DFT results

[HISS] Ag1 Ca5 (P4/mmm, No. 123), (110)-oriented surface, t_film = 8.0 Å: D(E) averaged from about 0.2 eV below to about 0.2 eV above E_F = 0.802 states/eV per atom
[r²SCAN] Zr2Ti2CrN5 (I4/mmm), neutral Cr vacancy, 50-atom cell, from the pure elements: ΔE_f = -0.22 eV
[mBJ] Cd4 S1 Se1 Te2 (Amm2, No. 38): calculated largest spacing between adjacent energy levels near the Fermi level = 1.610 eV, calculated energy gap between occupied and unoccupied states = 1.610 eV
[GGA-PBEsol] La4 Sb2 Sn1 (I-42d, No. 122), neutral Sb vacancy defect, vs. pure elements, 28 atoms/cell: ΔE_f = 3.74 eV